formula	symmetry	method	remark	3D percolation barrier for vacancy-mediated Cl migration [eV]
orthorhombic lithium iron(II) chloride	Imma, orthorhombic	a search for hops corrected by DFT (r2SCAN+U+rVV10 and a learned potential, which alone relaxed some or all structures)	here with no correction for the supercell's size	0.717